- baddeleyite-type hafnium oxide, complex of a Ti atom occupying a Hf lattice site and Li in an interstitial position, charge -1, spin 1, about C1 symmetry, nucleus: Li with 5 O at 1.88 to 2.14 Å, 1 Ti at 2.31 Å and 1 Hf at 2.67 Å, part of the defect, 2.31 Å from the atom with the most spin: r²SCAN on HSE06 geometries isotropic HFCC of ⁷Li 7.41 MHz, anisotropic ⁷Li hyperfine constant b (A∥ = a + 2b) 2.55 MHz, ⁷Li quadrupolar coupling constant CQ -0.25 MHz, net unpaired spin inside the atomic Voronoi polyhedron 0.045 electrons
- β-gallium oxide [C2/m], complex of a Li atom occupying a Ga lattice site and a Zr atom occupying a Ga lattice site, charge 0, spin 1/2, on the Ga site with 4 O at a mean 1.84 Å and the Ga site with 6 O at a mean 2.00 Å, about C1 symmetry, nucleus: Li with 4 O at 1.86 to 1.94 Å, part of the defect, 1.94 Å from the atom with the most spin: PBEsol on HSE06 geometries isotropic HFCC of ⁷Li -2.22 MHz, anisotropic ⁷Li hyperfine constant b (A∥ = a + 2b) 2.09 MHz, ⁷Li quadrupolar coupling constant CQ -0.11 MHz, net unpaired spin inside the atomic Voronoi polyhedron -0.003 electrons
- gallium nitride, complex of a Li atom occupying a Ga lattice site and Li in an interstitial position, charge 0, spin 1/2, about Cs symmetry, nucleus: Li with 4 N at 1.85 to 2.29 Å, 1 Li at 2.03 Å and 3 Ga at 2.47 to 2.58 Å, part of the defect, 3.11 Å from the atom with the most spin: PBEsol on HSE06 geometries isotropic HFCC of ⁷Li 7.71 MHz, anisotropic ⁷Li hyperfine constant b (A∥ = a + 2b) 0.13 MHz, ⁷Li quadrupolar coupling constant CQ -0.38 MHz, net unpaired spin inside the atomic Voronoi polyhedron 0.004 electrons